First-principles data

At the PBEsol level, nitrogen diffusion in bulk face-centered cubic iridium (remark: the same calculation in r2SCAN missed its lab check) shows an energy of N in the substitutional position above its ground-state configuration there of 0.96 eV and an energy of the N interstitial relative to the lowest-energy N configuration there of 0.00 eV.